First-principles data

Q: What does HSE06 on r2SCAN geometries give for a Ga atom (bonded to 4 O; to 5 O without the defect; 2.70 Å from the defect) at an O vacancy holding two H (charge +2; as one H on metal and a hydroxyl; the missing O was bonded to 1 Ga and 3 Zn; nearest metals Zn at 1.8 Å, Zn at 1.9 Å, Zn at 2.7 Å, Ga at 3.1 Å and In at 3.4 Å) in InGaZnO4 (amorphous) (remark: such values missed their lab check; a learned potential made the glass)?
A: The ⁷¹Ga quadrupolar coupling constant C_Q is -20.0 MHz.